Within PBEsol, tetragonal Ge<sub>2</sub>ZrSnO<sub>6</sub> [#123] is found to have a volume of 13.3 Å³ per atom.

trigonal Ir<sub>3</sub>AgCu<sub>2</sub> [#156] was studied in PBEsol, where its volume equals 13.7 Å³ per atom.

Within PBEsol, rhombohedral Hf<sub>5</sub>ZrS<sub>3</sub> [#146] is found to have a volume of 18.9 Å³ per atom.

tetragonal La<sub>2</sub>Y<sub>2</sub>In<sub>2</sub>O [#139] was studied in r2SCAN, where its volume equals 27.5 Å³ per atom.

Within rVV10, ScSbSe3 [P21/m] (-0.8% biaxial strain in the (001) plane) is found to have a volume of 26.9 Å³ per atom.

Within r2SCAN, cubic Pb<sub>6</sub>SiSe<sub>8</sub> [#216] is found to have a volume of 39.3 Å³ per atom.

Within MACE-MPA-0 (machine-learned potential), tetragonal Sc<sub>5</sub>Pt<sub>4</sub>Zn [#123] is found to have a volume of 18.0 Å³ per atom.

Pt3Cu7 [Amm2] was studied in PBEsol, where its volume equals 12.6 Å³ per atom.